Calculated properties

Crystal & Symmetry & Functional & Result \\
\hline
MnPS3 & R-3, No. 148 & r²SCAN + SOC & MAE per unit volume 0.0037 MJ/m³; E_MCA 0.0024 meV per magnetic atom \\
La3MnInS7 & P6_3, No. 173 & r²SCAN + SOC & MAE per unit volume -0.058 MJ/m³; E_MCA -0.10 meV per magnetic atom \\
Sc2CoSn2 & I4_1/amd, No. 141 & r²SCAN + SOC & MAE per unit volume 0.084 MJ/m³; E_MCA 0.053 meV per magnetic atom \\
Ti3FeNi2 & P4/mmm, No. 123 & r²SCAN + SOC & MAE per unit volume -0.059 MJ/m³; E_MCA -0.029 meV per magnetic atom \\
ZrTi5Mn4 & P4/mmm & r²SCAN + SOC & MAE per unit volume -0.047 MJ/m³; E_MCA -0.011 meV per magnetic atom \\
ScNb2Mn3 & P4/mmm, No. 123 & r²SCAN + SOC & MAE per unit volume 0.49 MJ/m³; E_MCA 0.11 meV per magnetic atom; μ₀H_K 1.7 T; magnetic hardness parameter κ 1.09; theoretical maximum energy product 104 kJ/m³ \\
Co5Ir3 & C2/c, No. 15 & r²SCAN + SOC & MAE per unit volume 2.06 MJ/m³; E_MCA 0.25 meV per magnetic atom; μ₀H_K 4.0 T; magnetic hardness parameter κ 1.25; theoretical maximum energy product 330 kJ/m³ \\
CoNi5 & Cmmm, No. 65 & r²SCAN + SOC & MAE per unit volume 0.23 MJ/m³; E_MCA 0.015 meV per magnetic atom; μ₀H_K 0.54 T; magnetic hardness parameter κ 0.51; theoretical maximum energy product 219 kJ/m³ \\